Computed values

Ba3(BO3)P (P63/mmc), La on Ba's site, site 2b at 0 0 0.25, in the growth that favours it most / r²SCAN with HSE06 band edges (remark: further charges may be stable) / E$_f$(q = +1, E$_F$ = E$_{VBM}$): -1.00 eV / E$_f$(q = 0, E$_F$ = E$_{VBM}$): 1.21 eV
Cu$_5$MnSn$_2$ (P4/mmm, #123) / r²SCAN+SOC / MAE per unit volume: 0.091 MJ/m³ / anisotropy energy E$_{ani}$: 0.065 meV per magnetic atom
amorphous tungsten-oxygen (25 at.% W and 75 at.% O), manganese-for-tungsten substitution, mean of the individual site values / HSE (remark: this method missed its lab check; a learned potential made the glass) / vertical transition level (-2 → -1) relative to the valence band maximum: 0.41 eV / vertical charge transition level below the CBM, charge -2 to -1: 3.44 eV / vertical transition level (-3 → -2) relative to the valence band maximum: 1.00 eV / vertical charge transition level below the CBM, charge -3 to -2: 2.80 eV / vertical transition level (-4 → -3) relative to the valence band maximum: 1.52 eV / vertical charge transition level below the CBM, charge -4 to -3: 2.22 eV
ordered Hf$_{0.25}$Zr$_{0.75}$O$_2$ (I-42m, #121), chromium-for-hafnium substitution / r²SCAN with HSE06 band edges / photoluminescence linewidth at room temperature for recombination of a conduction-band electron with the defect in charge state 0: 0.84 eV